First-principles data

We ran r2SCAN+rVV10 on a shorted FeCAP made of (001)-oriented Pca21 HfO2 and (111)-oriented, nitrogen-terminated VN electrodes (8 cation planes across the film, misfit taken up by straining the rock-salt VN, abrupt single-domain approximation, P measured from cubic fluorite, planes indexed from the interface at the tail of P) (remark: not checked against measurements; an electrode reconstructed) and found that its mean cation Bader charge q_Bader in cation plane 7 is 2.66 e and its mean cation Bader charge q_Bader in cation plane 8 is 2.58 e.